Calculated properties

With r2SCAN, we obtain for BaPr2ZnO5 [I4/mcm] a 1D u_rms(Ba) at 298 K of 0.087 Å, a 1D u_rms(Pr) at 298 K of 0.066 Å, a 1D u_rms(Zn) at 298 K of 0.072 Å and a 1D u_rms(O) at 298 K of 0.094 Å.
With r2SCAN+rVV10, we obtain for cubic Ir2ZnTe4 [Fd-3m] a 1D u_rms(Zn) at 298 K of 0.100 Å, a 1D u_rms(Ir) at 298 K of 0.067 Å and a 1D u_rms(Te) at 298 K of 0.073 Å.
Calculations on MgZr(PO4)2·4H2O [P-1] with r2SCAN yield a 1D u_rms(Mg) at 298 K of 0.096 Å, a 1D u_rms(Zr) at 298 K of 0.074 Å, a 1D u_rms(H) at 298 K of 0.204 Å, a 1D u_rms(P) at 298 K of 0.076 Å and a 1D u_rms(O) at 298 K of 0.115 Å.
Calculations on tetragonal Sn2CdMgAs4 [I-4] with r2SCAN+rVV10 yield a 1D u_rms(Mg) at 298 K of 0.125 Å, a 1D u_rms(Cd) at 298 K of 0.133 Å, a 1D u_rms(Sn) at 298 K of 0.106 Å and a 1D u_rms(As) at 298 K of 0.109 Å.
Calculations on monoclinic Cd2P3Cl [C2/c] with r2SCAN yield a 1D u_rms(Cd) at 298 K of 0.131 Å, a 1D u_rms(P) at 298 K of 0.094 Å and a 1D u_rms(Cl) at 298 K of 0.156 Å.
Calculations on monoclinic ScCu2YTe4 [P2/m] with r2SCAN+rVV10 yield a 1D u_rms(Y) at 298 K of 0.104 Å, a 1D u_rms(Cu) at 298 K of 0.127 Å, a 1D u_rms(Sc) at 298 K of 0.114 Å and a 1D u_rms(Te) at 298 K of 0.105 Å.
Calculations on Mo2C [Pbcn] with r2SCAN yield a 1D u_rms(Mo) at 298 K of 0.056 Å and a 1D u_rms(C) at 298 K of 0.062 Å.
Calculations on tetragonal InMnMgO4 [P4122] with r2SCAN+U yield a 1D u_rms(Mg) at 298 K of 0.074 Å, a 1D u_rms(Mn) at 298 K of 0.064 Å, a 1D u_rms(In) at 298 K of 0.068 Å and a 1D u_rms(O) at 298 K of 0.075 Å.